DFT results

r2SCAN meta-GGA gives Ba2CaUO6 (space group C2/m) an E above hull of 0.0 meV/atom, a cohesive energy per atom of 6.26 eV per atom, a volumetric mass density of 6.58 g/cm³ and a spin-orbit-corrected formation energy per atom of -3.422 eV per atom. Experimentally, Ba2CaUO6 (perovskite type) has a formation enthalpy of -3295.8 kJ/mol, or -3.4159 eV/atom (298.15 K, solution calorimetry).
r2SCAN meta-GGA gives Ni2Pt3Zn (space group P4/mmm) an ε1 at 633 nm of -6.6 and an ε″(633 nm) of 21.